Calculated properties

At the HSE06 hybrid DFT level, triclinic NaB₄O₈H₅F₂ (No. 2) shows a calculated minimum direct energy gap of 8.17 eV and a bandgap calculated with spin–orbit coupling (SOC) of 8.14 eV.

According to r2SCAN meta-GGA, tetragonal ZnCuMg₅ (No. 123) has a bandwidth of hyperbolic dispersion of 0.00 eV and an average interband contribution to Im(ε) in the 800–2500 nm range of 31.

According to r2SCAN+rVV10, trigonal Al₂Mg₂Se₅ (No. 164) has an energy separation between the two highest valence bands of 0.00 eV.

At the r2SCAN meta-GGA level, tetragonal AlGaCoS₄ (No. 91) shows a Ga–S nearest-neighbor distance of 2.30 Å, an Al–S nearest-neighbor distance of 2.39 Å and a Co–S nearest-neighbor distance of 2.43 Å.

At the r2SCAN meta-GGA level, Ca2H2(CN2) (P-3m1) shows a conduction-band effective mass of 1.00 m₀.

According to r2SCAN meta-GGA, monoclinic InScNa₂O₄ (No. 10) has a volume per atom of 12.0 Å3/atom.

According to r2SCAN meta-GGA, La2MnIr4As3 (P-4m2) has a shear modulus μ of 68.7 GPa, a Young's modulus of 181 GPa, a Poisson ratio of 0.31, a density of 11.9 g/cc, a K of 162 GPa and a universal elastic anisotropy (AU) of 0.04.

According to r2SCAN meta-GGA, Y5Ir2Zn (I4/mcm) has an elastic constant C11 of 95.1 GPa, an elastic constant C12 of 61.6 GPa, an elastic constant C13 of 50.7 GPa, an elastic constant C33 of 77.0 GPa, an elastic constant C44 of 26.9 GPa and an elastic constant C66 of 33.6 GPa.